Computed values

Task: estimate the transition-state theory on rev-vdW-DF2//r²SCAN+rVV10 (no better than guessing on published processes) result for the initial uptake of HfCl4 with no inhibitor on bare Cu(111) versus aminated monoclinic HfO2(001), with 3.8 bridging NH2 and 3.8 bridging OH per nm² (precursor gas at 10 Pa) (remark: this method missed its lab check on sticking probabilities; first steps on ideal surfaces, not a film's selectivity; the limits are for a further step that takes 1 s or no time; the slab has a lower form; this approach missed its lab check on selectivity; uptake on nitrided HfO2 may be too high).
Answer: lower limit of log10 of the uptake rate on Cu(111) over that on nitrided HfO2 (150 °C) -8.8, lower limit of log10 of the uptake rate on Cu(111) over that on nitrided HfO2 (250 °C) -10.2, lower limit of log10 of the uptake rate on Cu(111) over that on nitrided HfO2 (350 °C) -11.1, upper limit of log10 of the uptake rate on Cu(111) over that on nitrided HfO2 (150 °C) 0.0, upper limit of log10 of the uptake rate on Cu(111) over that on nitrided HfO2 (250 °C) 0.0 and upper limit of log10 of the uptake rate on Cu(111) over that on nitrided HfO2 (350 °C) -0.1